First-principles data

- rhombohedral In4Al2P3SbAs2 (space group R3): TPSS (remark: doubtful: it includes the strain energy of another functional's geometry) enthalpy of formation -0.23 eV/atom
- monoclinic Ti4TaAl5 (space group P2/m), (110) surface plane, 10.3 Å film: optB88-vdW DOS near E_F (about ±0.2 eV) 0.945 states/eV per atom
- trigonal MgHgZn2Te4 (space group P3m1), (11-20) surface plane, 4.4 Å film: PBEsol E_vac − E_VBM 5.59 eV
- TaIr, (101)-oriented film, about 11 Å thick ({210} on the underlying cubic axes), with Pd for the outermost Ir: LDA DOS near E_F (about ±0.2 eV) 0.875 states/eV per atom